Formula & Space group & Case & Method & Remark & Result \\
\hline
cubic AlNi & Pm$\bar{3}$m & Cd diffusion by exchange with a vacancy, substitutional on the Ni site, paired with V_Ni & RPBE on r2SCAN geometries & the same calculation in r2SCAN missed its lab check; an upper bound & activation energy of diffusion at a fixed vacancy concentration 2.28 eV \\
clean Au(111) & - & reaction WCl5 → WCl4* + Cl* (dissociative adsorption), 1.16 nm² slab cell & r2SCAN+rVV10 & this method missed its lab check on barriers & activation barrier (from the adsorbed state) 0.48 eV; transition-state energy (relative to the separated reactants) -0.75 eV; reverse barrier 0.24 eV; overall barrier (largest rise from any state to a later one) 0.48 eV \\